Compound & Symmetry & Method & Result \\
\hline
ThCr2Si2-type KNi2Se2 & I4/mmm & r²SCAN & unscreened plasma energy of free electrons 2.50 eV; least unscreened plasma energy over polarisations 1.81 eV; lowest plasmon 2.85 eV; width of clear window above plasmon 0.71 eV; sunlight absorbed by an opaque piece 68 %; daylight through a 10 nm film 54 % \\
Ti3Ir4Zn & Pmma & r²SCAN & volume 14.6 Å³ per atom \\
CaAu$_4$Al$_2$ & I4/mmm & r²SCAN & bulk modulus 115 GPa \\
SrAgScSe$_3$ & Pnma & r²SCAN & mean electron effective mass 1.10 electron masses \\
Sc$_4$VRu$_5$ & P4/mmm & r²SCAN & permittivity at 633 nm (ε1) 3.2; permittivity at 633 nm (ε2) 22 \\
C$_{12}$H$_{12}$O$_6$P$_2$Pb & C2/c & r²SCAN+rVV10 & formation energy -0.60 eV per atom \\
NbNiIr & P6$_3$/mmc & r²SCAN & formation energy -0.45 eV per atom \\
Sc2Ag8Zn & C2/m & r²SCAN & interband ε2 (3 eV) 13; interband ε2 (5 eV) 4.2 \\
trigonal ScPaMoO6 & P-31c & r²SCAN & mean spins with what they induce (Mo) 1.99 μB \\
Hf$_4$NbPd$_3$ & P4/mmm & r²SCAN & field gradient Vzz (Nb) 10.5 ×10²¹ V/m²; field gradient's asymmetry (Nb) 0.00; quadrupole coupling size (Nb) 81.3 MHz; highest NQR line (Nb) 13.5 MHz \\
Li2PbPuCl8 & P-1 & r²SCAN+rVV10 shifted to the HSE06 gap & refractive index at 589 nm (at 34° from b) 1.85; refractive index at 589 nm (at 36° from a) 1.96; refractive index at 589 nm (at 15° from c) 2.00 \\
LaPd$_6$Au$_5$ & Immm & r²SCAN & states at the Fermi level per eV per atom of its element (La 5d) 0.27; states at the Fermi level per eV per atom of its element (La 4f) 0.015; states at the Fermi level per eV per atom of its element (Pd 4d) 0.17; states at the Fermi level per eV per atom of its element (Au 5d) 0.080 \\
LiHgO & C2/m & r²SCAN+rVV10 & mean Bader basin volume (Li) 3.2 Å³; mean Bader basin volume (Hg) 24.4 Å³; mean Bader basin volume (O) 14.9 Å³ \\
Chevrel-phase LuMo$_6$Se$_8$ & - & r²SCAN & absorption of a small sphere in water (400 to 700 nm) 7.0 μm²/μm³; absorption of a small sphere in water (700 to 1350 nm) 1.3 μm²/μm³ \\
PrPdSb$_2$ & P4/nmm & r²SCAN+rVV10 & absorption of a small sphere in water (400 to 700 nm) 20 μm²/μm³; absorption of a small sphere in water (700 to 1350 nm) 5.5 μm²/μm³ \\
Nb$_4$AuGeC$_2$ & P$\bar{6}$m2 & r²SCAN & nearest neighbours (Nb–C) 2.18 Å; nearest neighbours (Nb–Ge) 2.73 Å; nearest neighbours (Nb–Au) 2.90 Å \\